Computed values

With r2SCAN+rVV10, we obtain for single Sc atom on freestanding GaSe monolayer with one Se vacancy in the top Se layer (remark: this method missed its lab check; may not be converged) a ΔE_TS for atom permeation, referenced to the gas-phase atom of -3.03 eV, an energy of the penetration transition state referenced to bulk Sc of 1.17 eV and a ΔE_TS for passing through the sheet (ref. adatom on pristine sheet) of -0.54 eV.
Calculations on an In atom (bonded to 5 O; 3.56 Å from the defect) at an O vacancy holding two H (charge +2; as one H on metal and a hydroxyl; the missing O was bonded to 3 In and 1 Ga; nearest metals In at 2.1 Å, Ga at 2.2 Å, In at 2.2 Å, In at 2.5 Å and In at 3.4 Å) in In-Ga-O in the amorphous phase (In:Ga at. ratio 3:1) with r2SCAN meta-GGA (remark: not checked against measurements; a learned potential made the glass; without the cell's charged background, about 0.2 eV higher per unit of positive charge; with the core hole its sign may differ) yield an In 1s binding energy shift in the initial-state approximation, relative to the In mean in the pristine film of 0.20 eV and an initial-state In 1s core-level shift (CLS) from the same atom's binding energy in the pristine structure of 0.03 eV.
Calculations on an O atom (neighbours Ga at 1.81 Å (which has 4 O), Ga at 1.90 Å (3 O), Zn at 1.96 Å (4 O); 3.1 Å from the defect) at an O vacancy (charge 0; the missing O was bonded to 3 Ga; nearest metals Ga at 1.5 Å, Ga at 1.5 Å, Ga at 2.4 Å, Ga at 2.9 Å and Ga at 3.3 Å) in Ga-Zn-O in the amorphous phase (Ga:Zn at. ratio 5:1) with HSE06 on r2SCAN geometries (remark: such values missed their lab check; a learned potential made the glass) yield a ¹⁷O NMR quadrupolar coupling parameter C_Q of 5.59 MHz and a quadrupolar asymmetry parameter η_Q of 0.38.
Calculations on the oxygen vacancy paired with a lanthanum-for-hafnium substitution in orthorhombic hafnium oxide (HfO₂) [Pca2₁] (charge 0, spin 1/2, on the O site with 3 Hf at a mean 2.10 Å, about C1 symmetry, nucleus: Hf with 6 O at 2.03 to 2.21 Å, 3.57 Å from the atom with the most spin) with DD-PBE0 on HSE06 geometries (remark: the electron may be partly the host's own) yield a N↑ − N↓ in the atom's Voronoi cell of 0.168 electrons.